| Crystal | System | Theory | Remark | Result |
|---|---|---|---|---|
| F replacing one S atom in isolated 1L puckered SnS | - | dielectric-dependent range-separated hybrid r²SCAN | such values missed their lab check | trap level Et − Ev (+1/−1) 1.99 eV; trap depth Ec − Et (+1/−1) 1.09 eV; (+1/-1) transition level referenced to vacuum -3.68 eV |
| wurtzite ZnO doped with Ga (12.5% of cation sites), charge-compensated by cation vacancies (6.25% of cation sites) | stress-free, one quasi-random Zn39Ga6O48 cell, single domain | r²SCAN+rVV10 | this method missed its lab check | d33 14.7 pm/V; d31 -6.4 pm/V; d15 -13.0 pm/V; d33,f (clamped film, along c) 7.95 pm/V |
| H elimination from adsorbed Rh(hfac)(CO)₂, Rh(hfac)(CO)₂* → Rh(CF₃C(O)CC(CF₃)O)(CO)₂* + H*, on Rh(211) at an Al precoverage of 5.6 nm⁻² | 1.78 nm² cell, hfac: hexafluoroacetylacetonate | optB88-vdW//rev-vdW-DF2 | the same calculation in rev-vdW-DF2 missed its lab check on clean surfaces' barriers; the barrier may be too low, as DFT didn't follow the whole path | transition-state energy referenced to the vapor-phase reactant -3.23 eV |
| gaseous Be4(NO3)6O | from the crystal with space group Pa-3, 8 formula units per primitive cell | rev-vdW-DF2 | - | electric dipole moment 0.02 D; lowest harmonic frequency 34 cm⁻¹; average beryllium–oxygen bond length 1.637 Å |